Crystal & Space group & System & Theory & Remark & Result \\
\hline
alpha-Al₂O₃ & - & Er-for-Al substitution (ErAl), defect charge q = 0, orientation-averaged & r2SCAN + T-matrix and Boltzmann transport & this method missed its lab check; may not be converged in the phonon mesh & number density of defects degrading the 300 K lattice thermal conductivity by 10% 1.3e+19 cm^-3; number density of defects degrading the 300 K lattice thermal conductivity by 50% 2.5e+20 cm^-3 \\
Ta₂N & No. 162 & Cuᵢ diffusion & DFT-r2SCAN & - & Bader atomic charge of copper in the transition-state configuration -0.88 e; magnetic moment of Cu at the transition state 0.0 Bohr magnetons; relaxation volume at the saddle point 13.5 Å³; d_min(Cu-Ta) at the TS 2.17 Å; d_min(Cu-N) at the TS 2.71 Å \\
oxygen vacancy in low-density amorphous InGaZnO₄ (5.24 g/cm³) & - & 168-atom supercell, sample 8 & DD-PBE0 + transition-state theory with r2SCAN prefactors & a learned potential made the glass; not checked against measurements & common logarithm of the defect's diffusion coefficient in cm² s⁻¹, charge state +2, 100 °C -24.3; common logarithm of the defect's diffusion coefficient in cm² s⁻¹, charge state +2, 200 °C -19.4; common logarithm of the defect's diffusion coefficient in cm² s⁻¹, charge state +2, 300 °C -16.2; common logarithm of the defect's diffusion coefficient in cm² s⁻¹, charge state +2, 400 °C -14.0 \\
SiMe3(OEt) adsorbed on Ru(0001), with a full layer of H in fcc hollows & - & coverage 0.99 per nm², intact & rev-vdW-DF2 & not checked against measurements & adsorption energy E_ads (negative = exothermic) -0.51 eV \\
a single Au adatom on Si(100)-(2×1), with one H on each dimer atom & - & - & DFT-PBEsol & the same calculation in r2SCAN+rVV10 missed its lab check on barriers; it has partly or wholly broken a bond of the surface & hopping diffusion barrier E_hop along the next-easiest direction after the easiest 0.838 eV \\
aqueous oxidation of the Ge-Ge bond of GeH3-GeH3 (a cluster model of germanium) by peracetic acid & - & +3 explicit H2O, 1 M etchant, 1-step oxidation & LC-ωPBE-D3(BJ)/SMD//B3LYP-D4 & this method missed its lab check; B3LYP-D4 and ωB97M-V disagree, so the saddle may be misplaced; ωB97M-V's barriers for Ge and SiGe are far above those from measured etch rates & ΔG‡(25 °C, largest rise from reactants or any earlier minimum) 183.8 kJ/mol; per-bond log10 TST rate (rate in s⁻¹) for 1 M etchant at T = 25 °C -19.4 \\
w-GaN(0001) capacitor (Ta(110) electrodes, shorted, V = 0) & - & 8 cation planes thick, bcc Ta strained to fit the film, single domain & HSE06 band edges on the r2SCAN+rVV10 line-up & this method missed its lab check; an interface reacted; carriers spilled into the film in r2SCAN+rVV10, so barriers and fields reflect a pinned band edge, not the interface; in GaN, electron barriers came out too high and hole barriers too low & EC − EF at the interface that the polarisation points away from -0.06 eV; electron barrier height for polarization directed toward the interface 1.39 eV; p-type SBH (polarization away from the interface) 3.28 eV; hole barrier height for polarization directed toward the interface 1.83 eV \\
gaseous CrI2 & - & name: chromium diiodide & ωB97M-V//ωB97X-D3(BJ) & not checked against measurements; probably a little low, as the bonds to iodine come out too short & vertical first electron affinity 2.69 eV; vertical detachment energy of the anion 3.03 eV \\
amorphous In-Ga-Zn-O (In:Ga:Zn = 3:1:1) & - & 98 O atoms, quenched, defect-free, sample ID 2 & DFT-r2SCAN & not checked against measurements; a learned potential made the glass & mean initial-state O 1s core-level shift (CLS) of the 12 sites with 2 In and 1 Ga nearest neighbours, relative to the mean binding energy of all O sites -0.04 eV; mean O 1s core-level binding-energy shift for the 14 sites with 2 In, 1 Ga and 1 Zn nearest neighbors (initial state, relative to the mean of all O sites) 0.07 eV; mean initial-state O 1s core-level shift (CLS) of the 5 sites with 2 In and 1 Zn nearest neighbours, relative to the mean binding energy of all O sites -0.23 eV; mean initial-state O 1s core-level shift (CLS) of the 6 sites with 2 In and 2 Zn nearest neighbours, relative to the mean binding energy of all O sites 0.12 eV; mean O 1s core-level binding-energy shift in the initial-state approximation for the 7 sites bonded to 3 In, with respect to the mean of all O sites -0.45 eV; mean initial-state O 1s core-level shift (CLS) of the 13 sites with 3 In and 1 Ga nearest neighbours, relative to the mean binding energy of all O sites 0.21 eV \\
near-interface N dangling bond back-bonded to two Si and one Ga for Si₃N₄ on polar Al₀.₂₅Ga₀.₇₅N faces & - & 1.5 Å into the amorphous Si3N4 from interface 1, the metal face, (0001), of Al0.25Ga0.75N against Si3N4, total charge 0, reaction: N• + H2 → N-H + H & r2SCAN + transition-state theory with a kT/h prefactor & one path at one site in one model; the released atom ends up bonded, not free; more than one step, with one saddle converged; not checked against measurements & log10(k_reverse [s⁻¹]) at 125 °C, incl. ZPE -13.1; log10(k_reverse [s⁻¹]) at 400 °C, incl. ZPE -2.2 \\
wurtzite GaN co-doped with Be (8.33% of cation sites) and Si (8.33% of cation sites) & - & zero external stress, random alloy modelled by one Ga₄₀Be₄Si₄N₄₈ SQS, no domain walls & r2SCAN+rVV10 & this method missed its lab check & piezoelectric modulus d33 2.2 pm/V; piezoelectric modulus d31 -1.2 pm/V; piezoelectric modulus d15 -2.5 pm/V; effective d33,f of a film clamped by its substrate, along c 1.62 pm/V \\
a shorted capacitor of tetragonal (P4mm) BaTiO3 (001) between Pt(001) electrodes & - & 13 cation planes thick, ending in TiO2, fcc Pt strained to fit the film, abrupt single-domain model, planes counted from the interface that the polarization points away from & r2SCAN+rVV10 & not checked against measurements & out-of-plane polar displacement of cations relative to anions in cation layer 1 0.01 Å; out-of-plane polar displacement of cations relative to anions in cation layer 2 0.07 Å; out-of-plane polar displacement of cations relative to anions in cation layer 3 0.09 Å; out-of-plane polar displacement of cations relative to anions in cation layer 4 0.07 Å; out-of-plane polar displacement of cations relative to anions in cation layer 5 0.09 Å; out-of-plane polar displacement of cations relative to anions in cation layer 6 0.07 Å \\
an adlayer of OH on Si-terminated ZrSi2(021) (axes c < a < b) & - & 0.92 nm² cell & rev-vdW-DF2 & not checked against measurements; the surface itself rearranges; lies above a mixture of thinner and denser layers in rev-vdW-DF2 & adlayer formation energy per adsorbate at 10.9/nm², with gaseous H₂O and H₂ as reference states -1.17 eV \\
amorphous In-Ga-Zn-O (In:Ga:Zn = 1:2:1) & - & Zn atom (bonded to 4 O; 3.83 Å from the defect) at an O vacancy holding one H (charge -1; as H on metal; the missing O was bonded to 3 Ga; nearest metals In at 1.6 Å, Zn at 1.7 Å, In at 2.6 Å, Ga at 2.7 Å and Zn at 3.9 Å) & HSE06 on r2SCAN geometries & such values missed their lab check; a learned potential made the glass; metals trap two of the electrons, and in HSE06 such forms are almost never as stable as charge +1 & QCC C_Q for Zn-67 -28.6 MHz \\
tetragonal SnP & - & - & PBEsol + Boltzmann transport with electron-phonon scattering & the same calculation in r2SCAN missed its lab check & ρa(295 K), phonon-limited 5.50 micro-ohm cm; phonon-limited electrical resistivity along c at 295 K 28.0 micro-ohm cm; 295 K lattice-scattering resistivity ρph (harmonic mean over the three principal axes) 7.52 micro-ohm cm; phonon-limited electron mean free path at 295 K, calculated as ρλ divided by the phonon-limited resistivity 15.8 nm \\
initially bare RuAl(110), after adsorbing 4.0 Cl per nm² & - & 1.00 nm² cell & r2SCAN+rVV10 & from a provisional projection; r2SCAN+rVV10's magnetism here may be an artefact & back-bond strength as mean ICOHP before modification, Ru–Al bonds that stay intact at surface Ru bonding to 1 added Cl -1.94 eV; avg. ICOHP (Ru–Al back bonds, intact), after modification, surface Ru bound to 1 added Cl -1.83 eV \\
chlorinated m-HfO₂(1̄11) with 9.2 Cl/nm² & - & ligand transfer Cl* + Al(CH3)3 → CH3* + AlCl(CH3)2, which hands CH3 to a top Hf atom (originally bonded to 4 O and 3 Cl), 1.31 nm² surface cell & RPBE//r2SCAN+rVV10 & r2SCAN+rVV10 missed its lab check on barriers; a lower path may exist; includes the strain of a crowded layer & forward activation barrier starting from the adsorbed reactant 1.52 eV; transition state energy with respect to the separated reactants 1.65 eV; maximum energy climb along the path through desorption, from any state to a later one 1.65 eV \\
defect-pyrochlore-type KTaO₃ & - & stress-free, space group Fd-3m & HSE06 on r2SCAN+rVV10 geometries & not checked against measurements; the defect-pyrochlore cell's phonons weren't tested & calculated band gap 4.90 eV \\
the reaction SiBr2Cl* → SiBr2* + Cl* on Si-terminated C49-TiSi2(021) (axes a < c < b) & - & - & r2SCAN+rVV10//rev-vdW-DF2 & not checked against measurements & reaction energy with each species adsorbed separately -0.71 eV \\
non-crystalline In₂O₃ & - & O atom (bonded to 4 In; 3.11 Å from the defect) at an O vacancy holding one H (charge -1; as H on metal; the missing O was bonded to 3 In; nearest metals In at 2.1 Å, In at 2.4 Å, In at 2.5 Å, In at 3.2 Å and In at 3.6 Å) & HSE06 on r2SCAN geometries & such values missed their lab check; a learned potential made the glass; it may ionize in a larger cell; metals trap two of the electrons, and in HSE06 such forms are almost never as stable as charge +1; includes a lasting rearrangement of the glass; the sign means little, as η is near 1 & ¹⁷O quadrupolar coupling constant C_Q 1.69 MHz \\
Al₇GaN₈ & No. 8 & interstitial Fe (Feᵢ), chemically ordered alloy & DFT-r2SCAN & - & closest iron–nitrogen distance, charge state +3 2.00 Å; closest iron–nitrogen distance, charge state +2 2.09 Å; closest iron–nitrogen distance, charge state +1 2.06 Å; closest iron–nitrogen distance, charge state 0 1.98 Å; closest iron–nitrogen distance, charge state -1 1.87 Å \\
gaseous GaMe(NHtBu) & - & name: (tert-butylamido)(methyl)gallium & ωB97M-V//ωB97X-D3(BJ) & not checked against measurements & vertical IE 7.18 eV; adiabatic ionization energy (AIE) 5.81 eV; vertical first electron affinity 0.75 eV; adiabatic electron affinity (AEA) 1.26 eV; vertical detachment energy of the anion 1.59 eV \\
AlBr₂Cl/Al₃Ta(110) (Al-terminated) & - & - & detailed balance with unit sticking on r2SCAN+rVV10//rev-vdW-DF2 & the same calculation in rev-vdW-DF2 missed its lab check on binding energies & log10 of the desorption rate constant in s⁻¹ at 200 °C -8.8; log10 of the desorption rate constant in s⁻¹ at 300 °C -4.3; log10 of the desorption rate constant in s⁻¹ at 400 °C -1.2 \\
NbRh3 & Pm-3m & - & r2SCAN + Boltzmann transport with electron-phonon scattering & this method missed its lab check & phonon-limited electrical resistivity at 295 K 8.46 micro-ohm cm; phonon-limited electron mean free path at 295 K, calculated as ρλ divided by the phonon-limited resistivity 11.2 nm \\